Simulation summary

selenium (Se) in Pmc21, under 4 GPa
functional: rSCAN
remark: doubtful: it includes the strain energy of another functional's geometry
enthalpy relative to the P3221 structure: 125.3 meV/atom

sulfur (S) in Pm-3m, under 4.5 GPa
functional: PW91
remark: doubtful: it includes the strain energy of another functional's geometry
enthalpy relative to the P3221 structure: 341.5 meV/atom